{"formula": "barium hafnium sulfide", "sg": "R-3", "xc": "r²SCAN", "magnetic moment [μB per atom]": 0.0}
{"formula": "KTlSc4Te8", "sg": "R3m", "xc": "PBEsol", "magnetic moment [μB per atom]": 0.0}
{"formula": "Mg₂Al₃Si₅ (magnesium aluminum silicide)", "sg": "Pm", "xc": "r²SCAN", "magnetic moment [μB per atom]": 0.0}
{"formula": "Al1 C2 N4 Na1", "sg": "Pnnm", "xc": "B3LYP", "magnetic moment [μB per atom]": 0.0}
{"formula": "Sc₂Nb₂SnC₃ (scandium niobium tin carbide)", "sg": "P6₃/mmc", "xc": "PBEsol", "magnetic moment [μB per atom]": 0.0}
{"formula": "Ga4 Ge3 O12", "sg": "C2/m", "xc": "HSE06", "magnetic moment [μB per atom]": 0.0}
{"formula": "AgGaAlP5", "sg": "I-4", "xc": "r²SCAN", "magnetic moment [μB per atom]": 0.0}
{"formula": "Ba2 Cu1 O6 Te1", "sg": "I4/mmm", "xc": "r2SCAN+U", "magnetic moment [μB per atom]": 0.0}
{"formula": "K2HfReO6", "sg": "R-3m", "xc": "r2SCAN+rVV10", "remark": "the magnetic order is undecided", "magnetic moment [μB per atom]": 0.1}
{"formula": "Sr4PtSb2", "sg": "I-42d", "xc": "r²SCAN", "magnetic moment [μB per atom]": 0.0}
{"formula": "mercury selenide", "sg": "P4₂/mnm", "xc": "r2SCAN+D4", "magnetic moment [μB per atom]": 0.0}
{"formula": "Al2 Au1 Li1 Mg1 O5", "sg": "P2₁/m", "xc": "r2SCAN+rVV10", "magnetic moment [μB per atom]": 0.0}